DFT results

According to r2SCAN ΔSCF on r2SCAN+rVV10 geometries, a surface Al atom (bonded to 5 O; 2.4 Å below the adsorbate-free surface's top heavy atom) beside intact adsorbed ZnEt2 on bare, unpassivated amorphous Al2O3 (adsorbed at a surface density of 0.90 × 10¹⁴ per cm²) (remark: its lab check passed, but had no case like this; one small patch, and a learned potential made the glass; its calibration, in a metal, may not carry over; at best metastable, as a reacted form is lower; a bond of the surface opens) has an Al 2p3/2 BE (vs. E_vac of the adsorbate-free surface, one-point calibration to experiment) of 80.51 eV.